Simulation summary

GdFe4B (space group P6/mmm), (10-11) surface, ending in Gd over Fe by r²SCAN -> work function 3.03 eV
Sc3AsTe (space group P2_1/m, monoclinic), (10-1)-oriented surface, Te termination above Sc by r²SCAN -> work function 3.24 eV
La-Zn compound LaZn2 (space group Imma, orthorhombic), (101)-oriented surface, 2 Zn termination above 2 Zn by r²SCAN -> work function 3.77 eV
NiCoCr4S8 (nickel cobalt chromium sulfide) (space group F-43m, cubic), (100)-oriented surface, Ni termination above Cr2S4 by r²SCAN -> work function 5.32 eV
alpha-rhombohedral B, (10-14)-oriented surface, B termination above B by r²SCAN -> work function 5.06 eV [experimental value: B (phase not stated): work function = 4.5 eV (photoelectric)]
Sc-Ru-Ga compound ScRuGa (space group Imma, orthorhombic), (110)-oriented surface, Sc termination above RuGa by r²SCAN -> work function 3.38 eV
CuSn2As3 (copper tin arsenide) (space group Cc, monoclinic), (11-1)-oriented surface, a half layer of CuSn termination above As by r²SCAN+rVV10 -> work function 4.84 eV
Sc-Pd-In compound Sc2Pd2In (space group P4/mbm, tetragonal), (100)-oriented surface, In termination above Pd by r²SCAN -> work function 4.27 eV
FeB-type ZrGe, (210)-oriented surface, Ge termination above Zr by r²SCAN -> work function 4.12 eV
C40 TaGe2, (10-10)-oriented surface, Ta termination above 2 Ge by r²SCAN -> work function 3.94 eV
In4GeS3 (space group I4/mmm), (101) surface, ending in InS over InS and InGe by r²SCAN -> work function 4.32 eV
K2NiF4-type Sr2RuO4, (103)-oriented surface, a half layer of O termination above Sr by r²SCAN -> work function 4.61 eV
ordered Ba0.5Ca1.5Zn (space group P4mm, tetragonal), (101)-oriented surface, Ca termination above Ca and BaCa by r²SCAN -> work function 2.83 eV
Y3C4 (space group P4/mnc), (100) surface, ending in Y3C3 over 2 C, Y3C3, Y3C4, Y3C3, 2 C, Y3C3, Y3C3, 2 C, Y3C3, Y3C4, Y3C3, 2 C, Y3C3 and 2 Y by r²SCAN -> work function 2.74 eV
PtTi4S8 (platinum titanium sulfide) (space group C2/m, monoclinic), (001)-oriented surface, 2 S termination above PtTi2 by r²SCAN -> work function 5.21 eV
In4As3Te (space group I-42m), (101) surface, ending in In over As by r²SCAN+rVV10 -> work function 4.05 eV
BaAg2VSe3S (space group P1, triclinic), (100)-oriented surface, a half layer of Ba termination above S by r²SCAN+rVV10 -> work function 3.36 eV
Sc4GeSe3 (space group I4/mmm), (101) surface, ending in half a plane of ScSe over ScSe and ScGe by r²SCAN -> work function 3.01 eV
Ti3Ta3Si4 (titanium tantalum silicide) (space group Amm2, orthorhombic), (011)-oriented surface, Ta termination above Si and Ta by r²SCAN -> work function 3.60 eV
cubic CaAuBi, (110)-oriented surface, CaAuBi termination above CaAuBi by r²SCAN+rVV10 -> work function 3.44 eV
Ca-Ta-Rh compound CaTaRh2 (space group P4/mmm, tetragonal), (102)-oriented surface, Rh termination above CaTa by r²SCAN -> work function 3.90 eV
Fe3Al (space group Fm-3m), (110) surface, ending in Fe3Al over Fe3Al by r²SCAN -> work function 4.76 eV
MnIn4SnS8 (manganese indium tin sulfide) (space group R3m, rhombohedral), (02-21)-oriented surface, 2 S (out of 3 S) termination above S by r²SCAN -> work function 5.13 eV
Eu8In3 (space group P-1), (1-10) surface, ending in Eu over Eu3In2 by r²SCAN -> work function 2.92 eV
Ta4Rh5Sb5 (tantalum rhodium antimonide) (space group I-4, tetragonal), (312)-oriented surface, RhSb termination above Ta4Rh3Sb4 by r²SCAN -> work function 4.37 eV
Sc4BBi2 (space group I4/mmm), (101) surface, ending in half a plane of Bi over Sc by r²SCAN -> work function 3.52 eV
Sc-In-Ga compound ScInGa2 (space group P4/mmm, tetragonal), (100)-oriented surface, ScGa termination above InGa by r²SCAN -> work function 3.48 eV
W-Co compound WCo7 (space group P-6m2, hexagonal), (10-11)-oriented surface, 2 Co termination above WCo by r²SCAN -> work function 4.62 eV
Hf2MnCo (space group P4/mmm), (100) surface, ending in 2 Hf over MnCo by r²SCAN -> work function 3.85 eV
La-Rh-Ir compound La2Rh3Ir (space group R-3m, rhombohedral), (01-12)-oriented surface, La termination above 2 Rh by r²SCAN -> work function 2.51 eV
LiEuSb (lithium europium antimonide) (space group Pnma, orthorhombic), (101)-oriented surface, Sb termination above 2 Eu by r²SCAN+rVV10 -> work function 2.96 eV
ScB2C2 (space group Pbam, orthorhombic), (100)-oriented surface, C termination above C, ScB and B by r²SCAN -> work function 4.51 eV